r2SCAN+rVV10 gives the reaction MoF6 → MoF5* + F* at a full inhibitor layer of aniline (bound by aniline → C6H6N* + ½ H2; 4.5 per nm²) on bare TiN(100) (1.78 nm² cell) a Bader charge on the reacting Ti atom in the transition state of 2.05 e, a Bader charge on the reacting Mo atom in the transition state of 2.46 e and a Bader charge on the reacting F atom in the transition state of -0.71 e.